First-principles data

compound  space group  case  method  remark  result
ilmenite-type ZnSiO3  -  under uniaxial strain of -2.25% in the [1-100] direction  MACE-MPA-0 (machine-learned potential)  without LO-TO splitting  highest zone-center phonon frequency 769 cm⁻¹
ordered In0.5Al0.5MoO4  P-3m1  -  LDA  -  hole mass (harmonic mean over directions) 2.505 m_e
BaLa2Ga3  P4/mmm  -  r2SCAN+SOC  -  formation energy -0.5 eV per atom
S1 Se2  C2  ε_biax = -1.2% in the (010) plane  rev-vdW-DF2  -  energy relative to the unstrained cell 1.480 meV/atom; mean in-plane stress, positive in tension -0.779 GPa